First-principles data

Heusler LaAu2In (Fm-3m) | r2SCAN meta-GGA | formation enthalpy: -0.76 eV atom⁻¹
H<sub>2</sub>I<sub>2</sub>Lu<sub>2</sub>O (P3m1, no. 156) | r2SCAN+D3 | formation enthalpy: -1.80 eV atom⁻¹
Ta6NbAl (Pmn21) | r2SCAN meta-GGA | formation enthalpy: -0.13 eV atom⁻¹
cubic Laves phase Be<sub>2</sub>Ti | DFT (PBE) | formation enthalpy: -0.19 eV atom⁻¹
MgO<sub>6</sub>Sn<sub>2</sub>Sr (P-31m, no. 162) | HSE06 hybrid DFT | formation enthalpy: -2.16 eV atom⁻¹
double perovskite LiO<sub>6</sub>ReSr<sub>2</sub> (I4/m, no. 87) | r2SCAN meta-GGA | formation enthalpy: -2.58 eV atom⁻¹
ClNO<sub>2</sub> (P-42<sub>1</sub>m, no. 113) | optB86b-vdW | formation enthalpy: -0.27 eV atom⁻¹
PdAu2Cd (P4/mmm) | DFT-LDA | formation enthalpy: -0.29 eV atom⁻¹
LaYS2 (R-3m) | r2SCAN meta-GGA | formation enthalpy: -2.35 eV atom⁻¹
KMg2F5 (P-62m) | r2SCAN meta-GGA | formation enthalpy: -3.55 eV atom⁻¹
NbWO₅(OH) (P1, No. 1) | r2SCAN+rVV10 | formation enthalpy: -2.33 eV atom⁻¹
In<sub>2</sub>MgO<sub>8</sub>Pb<sub>4</sub> (P-1, no. 2) | r2SCAN meta-GGA | formation enthalpy: -1.54 eV atom⁻¹
MgCoGe (P4/nmm) | DFT (PBEsol) | formation enthalpy: -0.33 eV atom⁻¹
AcInLa<sub>2</sub> (P4/mmm, no. 123) | r2SCAN+rVV10 | formation enthalpy: -0.34 eV atom⁻¹
GeLa<sub>3</sub>Se<sub>3</sub>Sr (Pm-3m, no. 221) | r2SCAN meta-GGA | formation enthalpy: -2.03 eV atom⁻¹
F<sub>6</sub>S<sub>2</sub>Sb<sub>2</sub>Si (C2, no. 5) | r2SCAN+rVV10 | formation enthalpy: -2.20 eV atom⁻¹